DFT results

With r2SCAN + Landauer transport, we obtain for substitutional P on Al sites at the Σ3 (112)[1$\bar{1}$0] STGB in CsCl-structured RuAl (boundary loaded with 2.29 solute atoms per nm²) (remark: this method missed its lab check on pure metals' clean boundaries; the solute hardly binds there; the solute's site lies off the boundary plane; may not be converged) an increase in resistance-area product over the clean boundary of 0.060 fΩ m², an area-normalized resistance of 0.716 fΩ m², a R̄ of 49.5 % and a specific Landauer conductance (per unit area) of 0.6912 ×10¹⁵ S/m².

With PBE0-D3(BJ)//ωB97X-D3(BJ), we obtain for the gas-phase dissociation SnH3Me → SnH3 + CH3 (remark: not checked against measurements) a bond dissociation energy at 0 K of 2.84 eV.

Calculations on adsorbed Bi atom (Bi_ad) on free-standing monolayer 1T-ZrSe$_2$ with dielectric-dependent range-separated hybrid r2SCAN (remark: such values missed their lab check) yield a charge-state transition level (1+/2+) referenced to the VBM of 0.68 eV, a charge-state transition level (1+/2+) under the CBM of 1.14 eV, a charge-state transition energy E(+2/+1) on the absolute vacuum scale of -5.82 eV, a charge-state transition level (0/1+) referenced to the VBM of 1.14 eV, a charge-state transition level (0/1+) under the CBM of 0.68 eV and a charge-state transition energy E(+1/0) on the absolute vacuum scale of -5.36 eV.

Calculations on the O atom (of those within 4 Å) whose 1s level changes most at interstitial H (charge -1) in amorphous InZnO_x (In/Zn = 1/1) with HSE06 ΔSCF on r2SCAN geometries (remark: not checked against measurements; a learned potential made the glass; without the cell's charged background, about 0.2 eV higher per unit of positive charge; some sites may ionize in a larger cell; some sites include a lasting rearrangement of the glass; most sites probably have a lower form) yield an average O 1s binding energy shift of 16 sites with respect to the O average in the defect-free film of -0.42 eV, a lowest O 1s core-level shift among 16 sites, relative to the mean O 1s binding energy of the defect-free film of -1.12 eV, a ΔBE(O 1s) relative to the O mean in the defect-free film (max of 16 sites) of 0.13 eV, a site-averaged oxygen 1s core-electron binding energy shift (ΔCEBE) for the 3 sites bonded to 2 indium and 1 zinc atoms, relative to the oxygen mean in the defect-free film of -0.39 eV, a site-averaged oxygen 1s core-electron binding energy shift (ΔCEBE) for the 4 sites bonded to 2 indium and 2 zinc atoms, relative to the oxygen mean in the defect-free film of -0.39 eV and a site-averaged oxygen 1s core-electron binding energy shift (ΔCEBE) for the 3 sites bonded to 3 indium and 1 zinc atoms, relative to the oxygen mean in the defect-free film of -0.53 eV.

With r2SCAN+rVV10, we obtain for trichloro(cyclopentadienyl)hafnium adsorbed on a full inhibitor layer of bis(dimethylamino)dimethylsilane (bound by SiMe2(NMe2)2 → SiC4H12N* + C2H6N*; 1.3 per nm²), less one molecule per cell, on clean W(110) (1.48 nm² periodic slab model) (remark: not checked against measurements; the inhibitors move aside, over an unknown barrier) a molecular adsorption energy (negative if bound) of -2.34 eV.

With ωB97M-V/SMD//B3LYP-D4, we obtain for the first intermediate in the aqueous cleavage of the Si-O bond of Si(OH)2F-OSi(OH)3 (a cluster model of SiO2) by two HF (3 further explicit waters, etchant at 1 mol/L, its parts already together, associative path; at this point: adduct) a Si-O WBO (bond to leaving group) of 0.64, an intrinsic atomic orbital (IAO) charge on the Si center of 1.96 e and a q$_{IAO}$(leaving O) of -1.02 e.

With r2SCAN-D4/SMD//B3LYP-D4 with no outer waters and a literature proton hydration energy, we obtain for [Co(NH$_3$)$_5$(H$_2$O)]3+ = [Co(NH$_3$)$_5$(OH)]2+ + H+ (aqueous) (remark: the same calculation in ωB97M-V/SMD missed its lab check; the method's mean absolute error on like measurements is 4.0 log units) a −log K$_a$ at 25 °C of 2.4.

Calculations on the band of the bend of SiH bonded to three Si (2 modes per cell) at the reacting site before the step Si-H* + BCl3 → Si-BCl2* + HCl on H-passivated Si(100)-2×1 surface made up of H–Si–Si–H dimers (slab model with a cell area of 1.2 nm²) with PBEsol yield an intensity-weighted mean harmonic frequency of 582 cm⁻¹.

Calculations on a Si dangling bond (backed by two N and one O) near the interface of Si2N2O on Si(001) (3.4 Å into the amorphous Si2N2O from interface 2, total charge 0, reaction: Si-F + H2O → Si-OH + HF) with HSE06 (remark: one path at one site in one model; not checked against measurements) yield an energy of the initial state with respect to a lone neutral passivated site and a free H$_2$O molecule of 0.54 eV and a ΔE$_{TS}$ relative to a lone neutral passivated DB and H$_2$O gas of 2.07 eV.

Calculations on a Si atom (bonded to 1 O at 1.66 Å and 3 C at 1.88 to 1.90 Å; 0.6 Å into the 4H-SiC from the interface at the Si face (0001) of 4H-SiC) in a stack of SiO2 on the polar faces of 4H-SiC (model 3) with HSE06 ΔSCF (remark: atoms' shifts narrowly missed their lab check; one small model of the interface; the frozen core made Si's shifts 12% too large in test molecules) yield a Si 2p binding energy shift relative to the average inside the 4H-SiC of 0.66 eV.

With r2SCAN, we obtain for MnP-type PdSi (Pnma) (r2SCAN structure, axes b < a < c) a G/A (ballistic) across (111) of 0.550 ×10¹⁵ S/m².

Calculations on the gas-phase reaction SiMe3(acac) → SiMe2(acac) + Me (acac: acetylacetonato) with a collision-limit estimate on ωB97M(2)//PBE0-D3(BJ) (remark: not checked against measurements) yield a log10(k∞,max/s⁻¹) at 200 °C of -3.5, a log10(k∞,max/s⁻¹) at 300 °C of 0.2 and a log10(k∞,max/s⁻¹) at 400 °C of 2.8.

Calculations on a freestanding (001)-oriented ZrO$_2$ thin film 6 cation layers thick, cut from the ferroelectric orthorhombic Pca2_1 phase ([001] polar axis, two-sided H$_2$O adsorption, 3 per side per 27 Å² cell, sides defined by the as-cut polarization) with PBEsol on r2SCAN+rVV10 geometries (remark: not checked against measurements) yield an E$_{rel}$ of the parent crystal (reference: bulk monoclinic P21/c) of 52.3 meV per cation.

Calculations on a Ru atom (in O2Ru; bonded to 2 O, and to 4 Mo of the surface) of reacted RuO4 (split into ORu (on Mo) and 3 × O (on Mo)) on clean Mo(110) (0.89 nm⁻² coverage) with RPBE ΔSCF on r2SCAN+rVV10 geometries (remark: its lab check passed, but had no case like this; its calibration, in a metal, may not carry over; other products may be lower; less sure for a transition metal in a compound) yield a Ru 3d5/2 core-electron binding energy (CEBE) from E$_F$ on a scale anchored to one measured line of 279.24 eV.

Calculations on gaseous ZnCl(AsH3) (name: (arsine)chlorozinc) with ωB97M-V//ωB97X-D3(BJ) (remark: not checked against measurements) yield an adiabatic ionisation energy of 6.25 eV.

Calculations on the ligand transfer F* + AlCl(CH3)2 → Cl* + AlF(CH3)2, which hands Cl to a top Hf atom (originally bonded to 5 F and 3 O; already with 2 Cl in place of as many F; already 2.8 Å from its original site) on HfO$_2$($\bar{1}$11) (monoclinic, fluorinated surface, 18.3 F/nm²) (in-plane supercell area: 1.31 nm2) with r2SCAN+rVV10 (remark: the starting surface has a lower form; the surface is metastable, as it has a lower form) yield a zero-point correction to the adsorption energy before reaction of 0.05 eV and a ZPE correction to the reaction energy (separated reactants → separated products) of 0.00 eV.